First-principles data

1. V4W3Cr2 in C2/m: r²SCAN average interband ε₂ between 800 and 2500 nm 43
2. Ba12SrCa6 in R-3: r²SCAN mass density 2.96 g/cc
3. cubic Co4CuInSe8 in F-43m, no. 216: r²SCAN compression modulus 93 GPa
4. Y6GeBi2Te3 in C2/m: r2SCAN+rVV10 V_zz at the Ge nucleus -1.32 ×10²¹ V/m², η of the EFG at Ge 0.95, magnitude of the Ge quadrupole coupling constant 6.26 MHz, highest Ge NQR frequency 0.963 MHz, V_zz at the Bi nucleus 3.72 ×10²¹ V/m², η of the EFG at Bi 0.53